Compound; Symmetry; Functional; Result
ZnSb₃O₈; Immm; r2SCAN; "minimum plasma frequency over all directions 2.80 eV; ħω_p (largest principal component) 3.53 eV; plasma energy along the a direction 3.20 eV; unscreened plasma frequency along b 2.80 eV; plasma frequency ω_p along c 3.53 eV; rms group velocity of electrons at the Fermi energy 7.06 10⁵ m/s"
Sc₃S₄; C2/m; r2SCAN+rVV10; atomic volume 20 Å3/atom
Pd₂BeS₃; C2/m; r2SCAN; ΔE_f -0.7 eV per atom
Al7Sn2GeSiSb7; P3m1; r2SCAN+rVV10; ΔE_f -0.1 eV per atom